[rev-vdW-DF2 on r²SCAN+rVV10 geometries] amorphous SiO₂ (densified), one H2 molecule, energetically preferred site in one glass model, centered 2.99 Å from the nearest atom of the unperturbed network, closest approach H–O at 2.69 Å (remark: not checked against measurements; the glass is a bond-switching model): solution energy (from the free gas, negative if bound) = -0.16 eV